| crystal | symmetry | case | functional | result |
|---|---|---|---|---|
| CoNi2InSb | P-6m2 | neutral Ni-on-Sb antisite, 30-atom cell | AM05 | density of states within about 0.4 eV of the Fermi level 0.952 states/eV per atom; spin polarisation near the Fermi level -19.95 %; net spin moment of the cell 4.713 μB; largest spin moment on one atom 0.924 μB |
| Co10 Hf1 La1 | #47 | neutral La<sub>i</sub> defect, supercell of 24 atoms | DFT (PBEsol) | density of states within about 0.4 eV of the Fermi level 1.354 states/eV per atom; spin polarisation near the Fermi level -53.65 %; net spin moment of the cell 22.75 μB; largest spin moment on one atom 1.522 μB |
| Pt12 V1 Zn3 | #123 | - | WC | density of states within about 0.4 eV of the Fermi level 0.771 states/eV per atom |
| Ca1 Cu2 Ga3 | #191 | neutral Va<sub>Ca</sub> defect, supercell of 36 atoms | DFT (r2SCAN) | density of states within about 0.4 eV of the Fermi level 0.290 states/eV per atom |
| Ca4 Co1 Ir1 Ru2 Sn8 | #8 | - | optB88-vdW | density of states within about 0.4 eV of the Fermi level 0.536 states/eV per atom |
| Nb<sub>2</sub>AlC MAX phase | #194 | - | PBEsol+SOC | density of states within about 0.4 eV of the Fermi level 0.376 states/eV per atom |
| La6 Se8 Y1 | #139 | neutral Y<sub>La</sub> defect, supercell of 30 atoms | DFT (PBEsol) | density of states within about 0.4 eV of the Fermi level 0.494 states/eV per atom |
| Fe10GaAl5 | C2 | - | SOGGA11 | density of states within about 0.4 eV of the Fermi level 0.905 states/eV per atom; spin polarisation near the Fermi level -28.70 %; largest spin moment on one atom 2.088 μB |
| Ag2 Ni1 Zn5 | #139 | - | vdW-DF2 | density of states within about 0.4 eV of the Fermi level 0.272 states/eV per atom |
| TaSi2 | P3112 | - | OFR2 | density of states within about 0.4 eV of the Fermi level 0.296 states/eV per atom |
| A15 Nb<sub>3</sub>Pt | #223 | Pb<sub>Nb</sub> defect, x_Pb = 8.33% | DFT (PBEsol) | density of states within about 0.4 eV of the Fermi level 0.880 states/eV per atom |
| Ga1 Ru4 Sc5 | #123 | neutral Va<sub>Sc</sub> defect (site 3 of 3), supercell of 40 atoms | r²SCAN+rVV10 | density of states within about 0.4 eV of the Fermi level 0.686 states/eV per atom |
| Zr4GaSb | P4/mcc | Al substituting for Ga, 1 in 4 | r²SCAN+SOC | density of states within about 0.4 eV of the Fermi level 0.639 states/eV per atom |
| Bi1 Te3 Y4 | #65 | - | DFT (LDA) | density of states within about 0.4 eV of the Fermi level 0.536 states/eV per atom |
| Hf1 Pd1 Zr2 | #123 | neutral Pd<sub>Zr</sub> defect, supercell of 32 atoms | r²SCAN-L | density of states within about 0.4 eV of the Fermi level 0.929 states/eV per atom |
| Ga3 Ti12 Zn1 | #123 | neutral Va<sub>Ti</sub> defect (site 2 of 5), supercell of 32 atoms | hybrid DFT (HSE06) | density of states within about 0.4 eV of the Fermi level 0.746 states/eV per atom |